DFT results

cubic Laves phase LaRh2 was studied in DFT (r2SCAN), where its density equals 10.22 g/cm3, its E_hull (compound itself excluded from the hull) equals -105 meV atom⁻¹, its E_coh per atom equals 5.67 eV atom⁻¹ and its density of states at the Fermi energy equals 0.41 per eV per atom.

Within DFT (r2SCAN), CaCoNi4 in P6/mmm is found to have a density of 6.83 g/cm3, an E_hull (compound itself excluded from the hull) of 44 meV atom⁻¹, an E_coh per atom of 4.28 eV atom⁻¹ and a density of states at the Fermi energy of 0.76 per eV per atom.

Cu2O in Pn-3m, cubic was studied in DFT (r2SCAN), where its density equals 6.21 g/cm3 and its E_coh per atom equals 4.03 eV atom⁻¹. In the lab, it shows a density of 6 g/cm³ (cubic, 298 K) and a cohesive energy of 1094.4 kJ/mol (standard enthalpy of atomisation at 298 K).

NbBr5 in C2/m, monoclinic was studied in DFT (r2SCAN), where its density equals 4.02 g/cm3, its E_hull (compound itself excluded from the hull) equals -108 meV atom⁻¹ and its E_coh per atom equals 3.21 eV atom⁻¹. Experiment gives NbBr5 (phase not stated) a density of 4.36 g/cm³.

LiAgO2 in Imm2, orthorhombic was studied in DFT (r2SCAN), where its density equals 4.94 g/cm3, its E_hull (compound itself excluded from the hull) equals 74 meV atom⁻¹ and its E_coh per atom equals 3.36 eV atom⁻¹.

Within DFT-PBE, ReOs3 in P63/mmc, hexagonal is found to have a density of 21.81 g/cm3, an E_hull (compound itself excluded from the hull) of -41 meV atom⁻¹, an E_coh per atom of 8.35 eV atom⁻¹ and a density of states at the Fermi energy of 0.61 per eV per atom.

Within r²SCAN+D3, TeSe2 in P21212, orthorhombic is found to have a density of 5.25 g/cm3 and an E_hull (compound itself excluded from the hull) of 15 meV atom⁻¹.

Pt2Cu3Al3 in Pn-3m, cubic was studied in DFT (r2SCAN), where its density equals 10.24 g/cm3, its E_hull (compound itself excluded from the hull) equals 90 meV atom⁻¹, its E_coh per atom equals 4.81 eV atom⁻¹ and its density of states at the Fermi energy equals 0.28 per eV per atom.